DFT results

1. clean Au(111), Al atom (in C2H6Al; bonded to 2 C, and to 2 Au of the surface) of the adsorbed product of the step AlMe3 → AlMe2* + Me*, adsorption density 0.86 nm⁻²: r2SCAN on r2SCAN+rVV10 geometries (remark: the real surface's full reconstruction is left out; the product may have lower forms) ground-state q_Bader(Al) 2.16 e, net Bader charge of the core-ionized aluminum atom, core-hole charge included 1.70 e, change in adsorbate Bader electron population from the ground state to the core-hole state (overestimates electron transfer) 1.15
2. saddle point for the gas-phase SiCl3CH2CH3 + Zn(C2H5)2 → SiCl2(CH2CH3)2 + Zn(C2H5)Cl ligand-exchange reaction, on the singlet potential energy surface: ωB97X-D3(BJ) breaking Si–Cl bond length 2.14 Å, Mayer bond order for the Si-Cl bond being cleaved 0.95, breaking Zn–C bond length 2.10 Å, Mayer bond order for the Zn-C bond being cleaved 0.54, forming Si–C bond length 2.31 Å, Mayer bond order of the developing silicon–carbon bond 0.52
3. clean (110) InP, reaction Si2H6(g) → SiH3* + SiH3* (dissociative adsorption; SiH3 goes to the In atom and SiH3 to the P atom) at two bonded surface atoms (bare In and bare P), 1.47 nm² surface cell: r2SCAN+rVV10 (remark: charges from the smooth valence density) total Bader charge of the atoms that came from the gas (after the step, with any gaseous product gone) 0.42 e
4. Ru lattice diffusion in face-centred cubic Ir: PBEsol (remark: the same calculation in r2SCAN missed its lab check; not relaxed in its magnetic state) diffusion barrier of the Ru_IrV_Ir pair 3.00 eV
5. alpha-cristobalite SiO2 (101) surface carrying 4.9 × 10¹⁴ single silanols/cm², band of the umbrella of CH3 bonded to N (6 modes per cell) at the reacting site after the step Ge-O-H* + Hf(NMe2)4 → Ge-O-Hf(NMe2)3* + HNMe2 (earlier: GeCl4 binds at O-H and loses Cl as HCl, then H2O replaces the grafted group's Cl with OH, releasing HCl (three times)), 1.6 nm² supercell: rev-vdW-DF2 (remark: not checked against measurements; the product may have lower forms) out-of-plane IR intensity per cell 1.1 km/mol
6. Si2H6* → SiH3SiH2* + H* over Si-terminated CoSi2(111) in the presence of 0.7 iPr-DAD per nm², 1.49 nm² cell, iPr-dad: 1,4-diisopropyl-1,4-diazabutadiene: r2SCAN+rVV10//rev-vdW-DF2 (remark: the same calculation in rev-vdW-DF2 missed its lab check on clean surfaces' barriers) barrier height from the adsorbed reactant to the transition state 0.38 eV, reverse activation energy relative to the separately adsorbed products 1.77 eV, energy of the activated complex relative to the reactant in the gas phase -0.06 eV
7. Ge(100)-(2×1) with OH-Ge-Ge-H dimers, all oriented the same way along the row, reaction O-H* + Ti(NMe2)4 → O-Ti(NMe2)3* + HNMe2 (first ligand exchange), surface cell area 1.28 nm²: r2SCAN+rVV10 d(Ti-O) of the new bond, product 1.82 Å
8. 3C-silicon carbide, interstitial hydrogen atom, spin magnetic moments of 1 and 0 μB in charge states 0 and -1, respectively, metastable in charge state 0: r2SCAN (remark: one charge is never the lowest (negative U); such energies were too low in their lab check) vertical emission energy for radiative electron capture at charge state 0 0.63 eV, vertical electron photoionization energy of the defect in charge state -1 1.51 eV, vertical PL energy, valence band hole captured by the defect at q = -1 0.21 eV, Franck-Condon photoionization energy for hole release from charge 0 1.10 eV